Computed values

DFT-PBEsol predicts that W diffusion in fcc Rh (bulk) (remark: the same calculation in r2SCAN missed its lab check) has a migration barrier of the pair of substitutional W and a vacancy on Rh sites of 2.48 eV.